Computed values

gas-phase addition reaction of MoO₂F₂ with SiH₄ giving MoO(SiH₃)(OH)F₂; transition-state theory with Eckart tunneling on CCSD(T)//ωB97X-D3(BJ) (remark: not checked against measurements; may be far slower at low pressure; its basis overbinds saddles with such heavy atoms, so the barrier is probably too low); log₁₀ of the rate coefficient in cm³ molecule⁻¹ s⁻¹ at 100 °C in the high-pressure limit -35.8; log₁₀ of the rate coefficient in cm³ molecule⁻¹ s⁻¹ at 200 °C in the high-pressure limit -31.1; log₁₀ of the rate coefficient in cm³ molecule⁻¹ s⁻¹ at 300 °C in the high-pressure limit -27.9; log₁₀ of the rate coefficient in cm³ molecule⁻¹ s⁻¹ at 400 °C in the high-pressure limit -25.6
gaseous SbCl4, name: antimony tetrachloride; binary-encounter-Bethe (BEB) theory on Hartree-Fock orbitals with an ωB97M-V threshold (remark: not checked against measurements); Maxwellian-averaged ionization rate coefficient at an electron temperature of 2 eV 2.5e-16 m³/s; Maxwellian-averaged ionization rate coefficient at an electron temperature of 3 eV 2.4e-15 m³/s; Maxwellian-averaged ionization rate coefficient at an electron temperature of 5 eV 1.8e-14 m³/s; Maxwellian-averaged ionization rate coefficient at an electron temperature of 10 eV 1e-13 m³/s
bare copper(100), reaction H2 → H* + H*, 1.01 nm² cell, gas at 10 Pa; transition-state theory on rev-vdW-DF2//r2SCAN+rVV10 (remark: r2SCAN+rVV10 missed its lab check on barriers); Arrhenius activation energy Ea with the adsorbed state as initial state, T = 250 °C 0.28 eV; base-10 logarithm of the unimolecular rate constant from the adsorbed state in s⁻¹ at 250 °C 9.3; log10 of the rate constant of the reverse reaction in s⁻¹ at 250 °C 5.3; log10 of the reactive sticking probability at 250 °C -6.0
interstitial C near the interface of SiO2 on 4H-SiC(11-20), 0.9 Å into the 4H-SiC from interface 1, bonded to 1 C + 2 Si at charge +2, bonded to 1 C + 3 Si at charge -2; TASK (remark: one site in one model; one charge is only metastable; the defect moves or rebonds away from this site; the same calculation in HSE06 missed its lab check); E(+2/+1) − EV in terms of the 4H-SiC valence band edge -0.28 eV
N substituting for O, with F added, near the a-Al₂O₃/a-InGaZnO₄ interface, 2.5 Å into the amorphous InGaZnO4 from interface 1; HISS (remark: one site in one model; includes a wider rearrangement of the stack; its depth differs with its charge; not checked against measurements); binding energy with respect to atomic F (positive = exothermic binding) at EF = EV of amorphous InGaZnO₄ 1.19 eV; energy released on binding a free F atom, with the Fermi level at mid-gap of amorphous InGaZnO₄ 3.03 eV
loss of one H atom from adsorbed CH₃C to the Ru(101̄5) surface, leaving CH₂C* and H*; r2SCAN+rVV10//rev-vdW-DF2 (remark: not checked against measurements); reaction energy E_rxn, non-interacting separate adsorbates -0.53 eV
Ga₃Ta in I4/mmm, tetragonal, r2SCAN structure; r2SCAN meta-GGA; resistivity–mean free path product for transport along a, constant-λ approximation 47.2 ×10⁻¹⁶ Ω m²; (ρ₀λ)_c, constant mean free path 37.1 ×10⁻¹⁶ Ω m²; resistivity-mean free path product ρλ in the constant-λ approximation (from the orientationally averaged conductivity) 43.3 ×10⁻¹⁶ Ω m²
Dy₂O₃ in Ia3̄, cubic, B_O center, with the pure elements as reservoirs; HSE06 hybrid DFT (remark: the guest's 4f shell is frozen; not checked against measurements); defect formation energy with EF halfway between the VBM and CBM 5.46 eV; most stable charge state with the Fermi level at midgap 4 e; defect formation energy of the +4 charge state for EF at the valence band edge -5.48 eV; defect formation energy of the +3 charge state for EF at the valence band edge -2.75 eV; defect formation energy of the +2 charge state for EF at the valence band edge 0.71 eV; defect formation energy of the 0 charge state for EF at the valence band edge 9.05 eV
antipolar Pbca ZrO₂ (211) slab in vacuum (3 cation layers), indexed on a 10.1 × 5.3 × 5.1 Å cell, bare; r2SCAN+rVV10 (remark: not checked against measurements; the k-mesh can miss a band edge); ionisation energy I (mean of top and bottom faces) 7.02 eV; electron affinity averaged over both surfaces 3.08 eV; theoretical band gap (counting any surface states) 3.9 eV
O₂* cracking to 2 atomic O* on a RhAl(110) slab with an Al/Rh mixed termination; rev-vdW-DF2 (remark: it probably has a faster way to split); O···O distance in the TS, breaking bond 1.67 angstrom; magnitude of the TS imaginary frequency with the slab atoms held fixed 374 cm⁻¹; net Bader charge of the adsorbate at the transition state -1.54 e; zero-point energy correction to the forward activation energy -0.02 eV
phenol adsorbed on a free monolayer of MoS2, coverage 0.72 per nm², intact; r2SCAN+rVV10; shortest nonbonded distance from C of the adsorbed species to S of the substrate surface 3.42 angstrom
the gas-phase ligand exchange HfF4 + AlH3 → HfHF3 + AlH2F; collision-limit rate theory on ωB97M-V//ωB97X-D3(BJ) (remark: not checked against measurements; no saddle was found, and the real rate may be far lower; the pair may be trapped as a complex); upper limit to log10 of the reaction efficiency k/k_coll at 100 °C (high-pressure limit) -2.2; upper limit to log10 of the reaction efficiency k/k_coll at 200 °C (high-pressure limit) -1.5; upper limit to log10 of the reaction efficiency k/k_coll at 300 °C (high-pressure limit) -1.1; upper limit to log10 of the reaction efficiency k/k_coll at 400 °C (high-pressure limit) -0.8